| compound | space group | theory | result |
|---|---|---|---|
| MoRh2Pt2 | C2/m | r2SCAN meta-GGA | 400–700 nm absorption cross section per volume of a sphere in water in the small-particle limit 7.0 μm²/μm³; 700–1350 nm absorption cross section per volume of a sphere in water in the small-particle limit 2.4 μm²/μm³ |
| orthorhombic Li2CdSiO4 | Pnma | r2SCAN meta-GGA | stiffness coefficient c44 48.9 GPa; stiffness coefficient c55 37.6 GPa; stiffness coefficient c66 47.3 GPa |